1. Co2Fe in P4/mmm: r2SCAN spin polarisation of the current, negative for the minority spin 70 %, lowest plasma frequency of any direction 6.81 eV, highest plasma frequency of any direction 7.07 eV, resistivity times mean free path 7.7 10⁻¹⁶ Ω m², resistivity times mean free path, along the best axis 7.4 10⁻¹⁶ Ω m², resistivity times mean free path, along the worst axis 8.6 10⁻¹⁶ Ω m²
2. ScWSi in Pnma: r2SCAN spin polarisation of the current, negative for the minority spin 0.00 %, lowest plasma frequency of any direction 2.47 eV, highest plasma frequency of any direction 3.64 eV, resistivity times mean free path 20.5 10⁻¹⁶ Ω m², resistivity times mean free path, along the best axis 14.1 10⁻¹⁶ Ω m², resistivity times mean free path, along the worst axis 34.8 10⁻¹⁶ Ω m²
3. Mn3Al9Si in P63/mmc: r2SCAN spin polarisation of the current, negative for the minority spin 39 %, lowest plasma frequency of any direction 3.44 eV, highest plasma frequency of any direction 3.57 eV, resistivity times mean free path 18.5 10⁻¹⁶ Ω m², resistivity times mean free path, along the best axis 18.4 10⁻¹⁶ Ω m², resistivity times mean free path, along the worst axis 18.9 10⁻¹⁶ Ω m²
4. MnNi3Ga in C2/c: r2SCAN spin polarisation of the current, negative for the minority spin 0.00 %, lowest plasma frequency of any direction 1.99 eV, highest plasma frequency of any direction 4.63 eV, resistivity times mean free path 13.3 10⁻¹⁶ Ω m², resistivity times mean free path, along the best axis 8.8 10⁻¹⁶ Ω m², resistivity times mean free path, along the worst axis 37.5 10⁻¹⁶ Ω m²